CuGaGeSiAs4 [I-4] (wavelength: 193) was studied in HSE06 hybrid DFT, where its refractive index at 193 nm on HSE06's bands equals 1.77 and its birefringence at 193 nm on HSE06's bands equals 0.019.

β-TaON (wavelength: 193) was studied in HSE06 hybrid DFT, where its refractive index at 193 nm on HSE06's bands equals 2.63 and its birefringence at 193 nm on HSE06's bands equals 0.319.

ScNbO4 [No. 30] (wavelength: 193) was studied in HSE06 hybrid DFT, where its refractive index at 193 nm on HSE06's bands equals 2.76 and its birefringence at 193 nm on HSE06's bands equals 0.284.

MgInMoF6 [No. 74] (wavelength: 193) was studied in HSE06 hybrid DFT, where its refractive index at 193 nm on HSE06's bands equals 1.92 and its birefringence at 193 nm on HSE06's bands equals 1.152.

Within HSE06 hybrid DFT, BaNd2MnSeS4 [No. 140] (wavelength: 193) is found to have a refractive index at 193 nm on HSE06's bands of 2.27 and a birefringence at 193 nm on HSE06's bands of 0.091.

Within HSE06 hybrid DFT, trirutile Fe2TeO6 (wavelength: 193) is found to have a refractive index at 193 nm on HSE06's bands of 1.96 and a birefringence at 193 nm on HSE06's bands of 0.166.

Within HSE06 hybrid DFT, AgMgF5 [No. 15] (wavelength: 193) is found to have a refractive index at 193 nm on HSE06's bands of 1.77 and a birefringence at 193 nm on HSE06's bands of 0.608.

Within HSE06 hybrid DFT, SrTiO3 [No. 167] (wavelength: 193) is found to have a refractive index at 193 nm on HSE06's bands of 2.20 and a birefringence at 193 nm on HSE06's bands of 0.013.

KNiF5 [No. 19] (wavelength: 193) was studied in HSE06 hybrid DFT, where its refractive index at 193 nm on HSE06's bands equals 1.95 and its birefringence at 193 nm on HSE06's bands equals 0.321.

Within HSE06 hybrid DFT, PbBi2S4 [Pnma] (wavelength: 193) is found to have a refractive index at 193 nm on HSE06's bands of 1.28 and a birefringence at 193 nm on HSE06's bands of 0.246.

Within HSE06 hybrid DFT, MnPtO4 [No. 18] (wavelength: 193) is found to have a refractive index at 193 nm on HSE06's bands of 2.35 and a birefringence at 193 nm on HSE06's bands of 0.291.

delafossite CuScO2 [No. 166] (wavelength: 193) was studied in HSE06 hybrid DFT, where its refractive index at 193 nm on HSE06's bands equals 1.79 and its birefringence at 193 nm on HSE06's bands equals 0.246.